## 4H-SiC in P6_3mc, #186, substitutional Mn on the Si site (MnSi), 4H polytype, quasi-cubic Si site, q = -1, spin moment 4 μB, without phonon-carrier scattering, isotropic average
r2SCAN + T-matrix and Boltzmann transport results
remark: this method missed its lab check on dopants that give free carriers; the defect's scattering is probably a little low; leaves out scattering by the defect's spin or reorientation; rough, as it's largely extrapolated to long waves; rough, as its electronic state depends on the k-points; sensitive to a small gap between the defect's levels
κL at room temperature with 1 × 10²¹ defects/cm³: 66.5 W/(m K)

## Zr substituting for one Ru atom in the outermost plane of stepped Ru(10-15)
rev-vdW-DF2 results
height of Zr relative to the top atomic plane of the clean surface: 0.25 Å
off-site displacement of Zr: 0.30 Å
shortest Zr–Ru distance: 2.69 Å
Bader charge of the zirconium atom: 1.27 e
Δr_max (host atoms): 0.07 Å